First-principles data

anti-NiAs-type niobium nitride(11-20) surface, 9.0 Å thin film / DFT-PBEsol / average DOS within approximately ±0.2 eV of the Fermi level: 0.423 states/eV per atom
In (Im-3m), (001) surface, 7.6 Å film / revPBE / average DOS within approximately ±0.2 eV of the Fermi level: 0.409 states/eV per atom